YAuSi [P31m], neutral V(Si) (next to 6 Au and 3 Y), 27-atom cell, from the pure elements
functional: PET-OMAD-S (machine-learned potential)
formation energy: 1.00 eV

InAl3B2P6 [P3m1], neutral V(P) (site 6 of 6), 36-atom cell, from the pure elements
functional: mBEEF
remark: doubtful: it includes the strain energy of another functional's geometry
formation energy: 0.73 eV

Ba2HgSb2 [Cmc21], neutral Sb vacancy (6-fold site), 30-atom cell, from the pure elements
functional: HSE06 hybrid DFT
remark: doubtful: it includes the strain energy of another functional's geometry
formation energy: 1.76 eV

TiWP2 [P-3m1], neutral Ti interstitial, 36-atom cell, from the pure elements
functional: AM05
remark: doubtful: it includes the strain energy of another functional's geometry
formation energy: 2.99 eV

Rb5AuO2Po [P4/mmm], neutral V(O), 36-atom cell, from the pure elements
functional: DFT (PBEsol)
formation energy: 3.46 eV

Ti4N2PSb [P-6m2], neutral Ti(Sb), 32-atom cell, from the pure elements
functional: optB88-vdW
remark: doubtful: it includes the strain energy of another functional's geometry
formation energy: 0.13 eV

HfNbCSn [P-3m1], neutral Hf vacancy, 32-atom cell, from the pure elements
functional: r2SCAN meta-GGA
remark: doubtful
formation energy: 3.95 eV

Mg2Y3Sc [P4/mmm], neutral Sc(Mg), 54-atom cell, from the pure elements
functional: HSE06 hybrid DFT
remark: doubtful: it includes the strain energy of another functional's geometry
formation energy: 0.50 eV

BaCuAsS4 [I-4], neutral S(i), 28-atom cell, from the pure elements
functional: SCAN+rVV10
remark: doubtful: it includes the strain energy of another functional's geometry
formation energy: -0.28 eV

CaMg3Zn8 [Cm], neutral Zn vacancy (site 3 of 4), 36-atom cell, from the pure elements
functional: DFT (PBEsol)
formation energy: 0.74 eV

HfTa4Nb2C7 [C2/m], neutral N(i), 28-atom cell, from the pure elements
functional: HSE06 hybrid DFT
remark: doubtful: it includes the strain energy of another functional's geometry
formation energy: 3.88 eV

BaGa3Si [I4mm], neutral V(Ga) (5-fold site), 45-atom cell, from the pure elements
functional: r2SCAN+SOC
remark: doubtful: it includes the strain energy of another functional's geometry
formation energy: 1.38 eV

HfSn3O8 [P2], neutral H(i), 24-atom cell, from the pure elements
functional: DFT-LDA
remark: doubtful: it includes the strain energy of another functional's geometry
formation energy: 0.35 eV

Ga3PAsSb [P1], neutral V(P) (site 1 of 2), 24-atom cell, from the pure elements
functional: r2SCAN+D4
remark: doubtful: it includes the strain energy of another functional's geometry
formation energy: 3.50 eV

Mg6Ga5Al [Immm], neutral V(Ga) (site 3 of 3), 36-atom cell, from the pure elements
functional: DFT (PBEsol)
formation energy: 1.09 eV

InAlPAs [R3m], neutral Al-on-P antisite (next to 1 Al and 3 In), 32-atom cell, from the pure elements
functional: PET-OMat-S (machine-learned potential)
formation energy: 2.76 eV

Zr7C2N5 [C2/m], neutral V(N) (site 1 of 3), 42-atom cell, from the pure elements
functional: HSE06 hybrid DFT
remark: doubtful: it includes the strain energy of another functional's geometry
formation energy: 3.07 eV

Gd6BiO12 [R-3], neutral Cu(i), 38-atom cell, from the pure elements
functional: SevenNet-l3i5 (machine-learned potential)
formation energy: -0.56 eV

WIr3 [Pm-3m], neutral O(i), 32-atom cell, W-rich
functional: r2SCAN meta-GGA
formation energy: 2.37 eV

Sn2Si5CGe6 [P1], neutral V(Si) (site 2 of 3), 42-atom cell, from the pure elements
functional: HSE06 hybrid DFT
remark: doubtful: it includes the strain energy of another functional's geometry
formation energy: 2.78 eV

TiSi5C6 [R3], neutral C(Si) (site 1 of 3), 48-atom cell, from the pure elements
functional: r2SCAN+rVV10
remark: doubtful: it includes the strain energy of another functional's geometry
formation energy: 4.35 eV

NbPtCu [P-6m2], neutral V(Cu), 36-atom cell, from the pure elements
functional: r2SCAN meta-GGA
remark: doubtful
formation energy: 1.26 eV

Ru3Pt2 [I4/mmm], neutral V(Pt), 25-atom cell, Pt-rich
functional: SevenNet-0 (machine-learned potential)
formation energy: 1.18 eV

Ca4HfNb3N8 [R-3m], neutral V(Ca) (site 1 of 2), 32-atom cell, from the pure elements
functional: mBEEF
remark: doubtful: it includes the strain energy of another functional's geometry
formation energy: 2.08 eV

ZnIrF6 [R-3], neutral Cu interstitial, 32-atom cell, from the pure elements
functional: r2SCAN meta-GGA
remark: doubtful
formation energy: 0.37 eV

Sr3InO [Pm-3m], neutral V(O), 40-atom cell, from the pure elements
functional: r2SCAN+D4
formation energy: 6.54 eV

CaCu12 [C2/m], neutral C interstitial, 26-atom cell, Ca-rich
functional: BEEF-vdW
remark: doubtful: it includes the strain energy of another functional's geometry
formation energy: 2.42 eV

Nb5Ga2Sb [I4/mcm], neutral Nb interstitial, 32-atom cell, from the pure elements
functional: DFT (PBEsol)
formation energy: 4.75 eV

PtPb3Bi [P42/mnm], neutral Pb vacancy (4-fold site), 40-atom cell, from the pure elements
functional: HSE06 hybrid DFT
remark: doubtful: it includes the strain energy of another functional's geometry
formation energy: 1.23 eV

Mo3Se3I [R-3], neutral Mo(i), 28-atom cell, from the pure elements
functional: r2SCAN+SOC
remark: doubtful: it includes the strain energy of another functional's geometry
formation energy: 1.66 eV

Ag3Al5 [P2/m], neutral Al vacancy (next to 3 Ag and 9 Al), 32-atom cell, Ag-rich
functional: r2SCAN+SOC
remark: doubtful: it includes the strain energy of another functional's geometry
formation energy: 0.79 eV

BaRhBiO6 [P312], neutral Rh(i), 27-atom cell, from the pure elements
functional: r2SCAN+D3(BJ)
formation energy: -2.77 eV